{"compound": "tetragonal Cd2PbSiAs4", "space_group": "I-42m", "method": "DFT (r2SCAN)", "ΔEf [eV atom⁻¹]": -0.11}
{"compound": "AgCuHgGeTe4", "space_group": "P1", "method": "PET-OMat-S (machine-learned potential)", "ΔEf [eV atom⁻¹]": -0.10}
{"compound": "hexagonal CaAgBi", "space_group": "P-6m2", "method": "DFT (r2SCAN)", "ΔEf [eV atom⁻¹]": -0.59}
{"compound": "rhombohedral Cr3Te4", "space_group": "R-3", "method": "DFT-LDA", "remark": "doubtful: it includes the strain energy of another functional's geometry", "ΔEf [eV atom⁻¹]": -0.15}